{"formula": "SrGdAgTe3", "sg": "Cmcm", "xc": "r2SCAN+rVV10", "per-atom electron population of the occupied Ag(4d) states": 9.9, "centre of gravity of the occupied Ag 4d states with respect to the top of the valence band [eV]": -4.41, "per-atom electron population of the occupied Gd(5d) states": 1.9, "per-atom electron population of the occupied Gd(4f) states": 7.1, "centre of gravity of the occupied Gd 4f states with respect to the top of the valence band [eV]": -5.50, "per-atom electron population of the occupied Te(5s) states": 1.8}
{"formula": "TaRhCu", "sg": "Imm2, #44", "xc": "DFT-r2SCAN", "per-atom electron population of the occupied Ta(5d) states": 4.0, "occupied Ta 5d band center relative to the Fermi level [eV]": -2.90, "per-atom electron population of the occupied Rh(4d) states": 8.3, "occupied Rh 4d band center relative to the Fermi level [eV]": -3.07, "per-atom electron population of the occupied Cu(3d) states": 9.6, "occupied Cu 3d band center relative to the Fermi level [eV]": -3.44}
{"formula": "Ba2BiUSe6", "sg": "P21/c, #14", "xc": "r2SCAN+rVV10", "per-atom electron population of the occupied U(5f) states": 2.9, "centre of gravity of the occupied U 5f states with respect to the top of the valence band [eV]": -0.83, "per-atom electron population of the occupied Se(4p) states": 4.7, "centre of gravity of the occupied Se 4p states with respect to the top of the valence band [eV]": -1.75}
{"formula": "Sc6Zn5Ge", "sg": "Cmmm, #65", "xc": "DFT-r2SCAN", "per-atom electron population of the occupied Sc(3d) states": 2.1, "occupied Sc 3d band center relative to the Fermi level [eV]": -1.69, "per-atom electron population of the occupied Zn(3d) states": 9.9, "occupied Zn 3d band center relative to the Fermi level [eV]": -7.33, "per-atom electron population of the occupied Ge(4s) states": 1.5, "occupied Ge 4s band center relative to the Fermi level [eV]": -8.96}
{"formula": "MnPS3", "sg": "C2/m, #12", "xc": "r2SCAN+rVV10", "per-atom electron population of the occupied Mn(3d) states": 5.3, "centre of gravity of the occupied Mn 3d states with respect to the top of the valence band [eV]": -2.68, "per-atom electron population of the occupied P(3p) states": 2.9, "per-atom electron population of the occupied S(3p) states": 4.6, "centre of gravity of the occupied S 3p states with respect to the top of the valence band [eV]": -3.16}
{"formula": "Rb3Sr(PO4)2", "sg": "C2/m, #12", "xc": "DFT-r2SCAN", "per-atom electron population of the occupied Rb(4p) states": 6.0, "centre of gravity of the occupied Rb 4p states with respect to the top of the valence band [eV]": -8.85, "per-atom electron population of the occupied P(3p) states": 1.0, "centre of gravity of the occupied P 3p states with respect to the top of the valence band [eV]": -4.46, "per-atom electron population of the occupied O(2p) states": 5.1, "centre of gravity of the occupied O 2p states with respect to the top of the valence band [eV]": -2.27}
{"formula": "Cs6H3IBr2", "sg": "C2/m, #12", "xc": "r2SCAN+rVV10", "per-atom electron population of the occupied Br(4p) states": 5.8, "centre of gravity of the occupied Br 4p states with respect to the top of the valence band [eV]": -1.97}
{"formula": "BaNdZn3GaO7", "sg": "P63mc", "xc": "DFT-r2SCAN", "per-atom electron population of the occupied Ba(5p) states": 5.9, "centre of gravity of the occupied Ba 5p states with respect to the top of the valence band [eV]": -11.55, "per-atom electron population of the occupied Nd(5d) states": 1.2, "centre of gravity of the occupied Nd 5d states with respect to the top of the valence band [eV]": -2.64, "per-atom electron population of the occupied Zn(3d) states": 9.9, "centre of gravity of the occupied Zn 3d states with respect to the top of the valence band [eV]": -4.33}
{"formula": "V5Ru6In", "sg": "Immm", "xc": "DFT-r2SCAN", "per-atom electron population of the occupied In(5p) states": 2.4, "occupied In 5p band center relative to the Fermi level [eV]": -3.93}
{"formula": "Bi2SnF8", "sg": "C2/m, #12", "xc": "DFT-r2SCAN", "per-atom electron population of the occupied Sn(5p) states": 0.6, "centre of gravity of the occupied Sn 5p states with respect to the top of the valence band [eV]": -3.77, "per-atom electron population of the occupied F(2p) states": 5.6, "centre of gravity of the occupied F 2p states with respect to the top of the valence band [eV]": -3.03}
{"formula": "Tl2Ni3PtSe6", "sg": "P-3m1", "xc": "DFT-r2SCAN", "per-atom electron population of the occupied Tl(6s) states": 1.9, "centre of gravity of the occupied Tl 6s states with respect to the top of the valence band [eV]": -5.33, "per-atom electron population of the occupied Tl(6p) states": 1.1, "per-atom electron population of the occupied Ni(3d) states": 8.7, "centre of gravity of the occupied Ni 3d states with respect to the top of the valence band [eV]": -1.78, "per-atom electron population of the occupied Pt(5d) states": 8.5}
{"formula": "Hf2MoCo3", "sg": "P63/mmc", "xc": "DFT-r2SCAN", "per-atom electron population of the occupied Hf(5d) states": 3.1, "occupied Hf 5d band center relative to the Fermi level [eV]": -2.41, "per-atom electron population of the occupied Mo(4d) states": 5.5, "occupied Mo 4d band center relative to the Fermi level [eV]": -2.52, "per-atom electron population of the occupied Co(3d) states": 7.7, "occupied Co 3d band center relative to the Fermi level [eV]": -2.41}